Computed values

1. La₂NiTiO₆ (P2₁/m): DFT (PBE) magnetic moment 0.0 μB/atom